Computed values

| formula | space group | theory | remark | result | expt. |
|---|---|---|---|---|---|
| ordered Cd₀.₅Hg₀.₅S₀.₇₅Se₀.₂₅ | Pmm2 | Stillinger-Weber (force field) | - | Voigt–Reuss–Hill shear modulus 29.93 GPa; VRH-averaged elastic modulus E 77.23 GPa; Poisson's ratio ν_H in the Hill approximation 0.290; longitudinal wave speed c_L in a polycrystal 3.955 km/s; transverse wave speed c_T in a polycrystalline solid 2.150 km/s; Debye temperature from elastic constants 242.0 K | - |
| Ra₂SrP₂O₈ | R3̄m | PET-MAD-S 1.6 (machine-learned potential) | - | Voigt–Reuss–Hill shear modulus 22.87 GPa; VRH-averaged elastic modulus E 61.86 GPa; elastic tensor component C11 99.85 GPa; elastic tensor component C12 70.57 GPa; elastic tensor component C13 41.20 GPa; elastic tensor component C33 124.2 GPa | - |
| Sc3In2N5 | C2/m | PET-OMat-S+D3(BJ) (machine-learned potential) | - | Voigt–Reuss–Hill shear modulus 117.1 GPa; VRH-averaged elastic modulus E 290.3 GPa | - |
| half-Heusler TaRuSb | - | r²SCAN+SOC | - | Voigt–Reuss–Hill shear modulus 77.58 GPa; VRH-averaged elastic modulus E 205.0 GPa; elastic tensor component C11 291.9 GPa; elastic tensor component C12 140.5 GPa; elastic tensor component C44 78.84 GPa; Poisson's ratio ν_H in the Hill approximation 0.321 | - |
| ordered Ge₀.₅Si₂Sn₀.₅C₂ | P3m1 | PET-OMat-S (machine-learned potential) | - | Voigt–Reuss–Hill shear modulus 83.83 GPa; VRH-averaged elastic modulus E 209.9 GPa; elastic tensor component C11 242.7 GPa; elastic tensor component C12 61.06 GPa; elastic tensor component C13 91.43 GPa; elastic tensor component C33 315.1 GPa | - |
| ordered GaP₀.₅As₀.₂₅Sb₀.₂₅ | Pmm2 | SevenNet-l3i5 (machine-learned potential) | - | Voigt–Reuss–Hill shear modulus 30.74 GPa; VRH-averaged elastic modulus E 78.96 GPa; Poisson's ratio ν_H in the Hill approximation 0.284; empirical-model Hv 4.641 GPa; longitudinal wave speed c_L in a polycrystal 4.638 km/s; transverse wave speed c_T in a polycrystalline solid 2.546 km/s | - |
| manganese chromium oxide MnCrO₃ | R3 | PET-OMat-S (machine-learned potential) | - | Voigt–Reuss–Hill shear modulus 79.36 GPa; VRH-averaged elastic modulus E 206.6 GPa; elastic tensor component C11 289.2 GPa; elastic tensor component C12 137.7 GPa; elastic tensor component C13 112.3 GPa; elastic tensor component C33 263.8 GPa | - |
| SbNbC₂ | P6₃mc | PET-MAD-S 1.6 (machine-learned potential) | doubtful: it relaxed to a cell whose proportions differ from the given one's by over 8% | Voigt–Reuss–Hill shear modulus 34.58 GPa; VRH-averaged elastic modulus E 89.79 GPa; elastic tensor component C11 211.0 GPa; elastic tensor component C12 88.01 GPa; elastic tensor component C13 18.31 GPa; elastic tensor component C33 88.42 GPa | - |
| intermetallic FeGa₄ | Im3̄m | MACE-MPA-0 (machine-learned potential) | - | Voigt–Reuss–Hill shear modulus 63.62 GPa; VRH-averaged elastic modulus E 155.2 GPa; elastic tensor component C11 166.6 GPa; elastic tensor component C12 55.04 GPa; elastic tensor component C44 69.44 GPa; maximum phonon frequency at Γ (simulation cell) 322.7 cm-1 | - |
| barium bismuth niobium oxide Ba₂BiNbO₆ | P4/mmm | MACE-MPA-0 (machine-learned potential) | - | Voigt–Reuss–Hill shear modulus 49.59 GPa; VRH-averaged elastic modulus E 128.7 GPa; elastic tensor component C11 215.6 GPa; elastic tensor component C12 53.24 GPa; elastic tensor component C13 51.00 GPa; elastic tensor component C33 210.0 GPa | - |
| intermetallic Pd₃Rh | Pm3̄m | SevenNet-l3i5 (machine-learned potential) | - | Voigt–Reuss–Hill shear modulus 60.18 GPa; VRH-averaged elastic modulus E 162.2 GPa; elastic tensor component C11 220.8 GPa; elastic tensor component C12 156.2 GPa; elastic tensor component C44 91.26 GPa; Poisson's ratio ν_H in the Hill approximation 0.348 | - |
| wurtzite CdS | - | Stillinger-Weber (force field) | - | Voigt–Reuss–Hill shear modulus 41.72 GPa; VRH-averaged elastic modulus E 101.9 GPa; elastic tensor component C11 118.8 GPa; elastic tensor component C12 34.37 GPa; elastic tensor component C13 30.00 GPa; elastic tensor component C33 123.2 GPa | shear modulus = 15 GPa (hexagonal, polycrystal, 293 K), Young's modulus = 45 GPa, C11 = 85.65 GPa (hexagonal, single crystal, constant electric field), C12 = 52.1 GPa (hexagonal (6mm), single crystal), C13 = 46.3 GPa (wurtzite), C33 = 93.6 GPa |
| BC8 Si | - | vdW-DF-C09 | - | Voigt–Reuss–Hill shear modulus 59.38 GPa; VRH-averaged elastic modulus E 144.4 GPa; ΔE relative to Cmcm -4.66 meV per atom; Poisson's ratio ν_H in the Hill approximation 0.216; empirical-model Hv 8.967 GPa; longitudinal wave speed c_L in a polycrystal 8.079 km/s | Si (Fd-3m): shear modulus = 68.9 GPa, Young's modulus = 165 GPa (single crystal, whisker), Poisson's ratio = 0.27 (298 K), longitudinal speed of sound = 8.99 km/s (single crystal); Si (cubic, Fd-3m): Knoop hardness = 1150 kgf/mm², or 11.28 GPa (298 K) |
| intermetallic Mn₂NiCu | R3m | PET-OMat-S (machine-learned potential) | - | Voigt–Reuss–Hill shear modulus 90.69 GPa; VRH-averaged elastic modulus E 230.4 GPa; elastic tensor component C11 317.8 GPa; elastic tensor component C12 102.0 GPa; elastic tensor component C13 82.50 GPa; elastic tensor component C33 336.8 GPa | - |
| Ti₄WC₂N₃ | R3m | PET-MAD-S 1.6 (machine-learned potential) | - | Voigt–Reuss–Hill shear modulus 144.5 GPa; VRH-averaged elastic modulus E 365.7 GPa; elastic tensor component C11 437.9 GPa; elastic tensor component C12 148.9 GPa; elastic tensor component C13 183.9 GPa; elastic tensor component C33 428.3 GPa | - |
| HfTi₅C₃N₃ | Pm | GFN1-xTB (tight binding) | - | Voigt–Reuss–Hill shear modulus 119.0 GPa; VRH-averaged elastic modulus E 304.4 GPa | - |